First-principles data

crystal & case & theory & ²⁷Al quadrupolar coupling constant [MHz] & spin density integrated over the atom's Voronoi cell [electrons] \\
\hline
wurtzite aluminium nitride & Mg_Al-Mg_Al pair, charge -1, spin 1/2, about Cs symmetry, nucleus: Al with 4 N at 1.86 to 1.89 Å, 1.86 Å from the atom with the most spin, mean of 2 alike & r2SCAN on HSE06 geometries & 2.94 & -0.004 \\